Ba2ZnP2 (space group Ibam, No. 72); DD-RSH-CAM with spin-orbit coupling; calculated band-gap energy: 1.3 eV
BaCaSi (space group Pnma, No. 62); HSE06; calculated band-gap energy: 0.7 eV
orthorhombic perovskite calcium zirconate; HSE06; calculated band-gap energy: 5.7 eV
lithium metathiogermanate (Li2GeS3) (space group Cmc21, No. 36); HSE06; calculated band-gap energy: 3.5 eV
Li2MgPb (space group F-43m, No. 216); r2SCAN; calculated band-gap energy: 0.0 eV
Ba2BiAlO6 (space group Fm-3m); r2SCAN; calculated band-gap energy: 0.3 eV
TbErH4 (space group P4/mmm, No. 123); r2SCAN (remark: 4f levels left out); calculated band-gap energy: 0.0 eV
AlGeSe (space group P-3m1, No. 164); r2SCAN+D4; calculated band-gap energy: 1.2 eV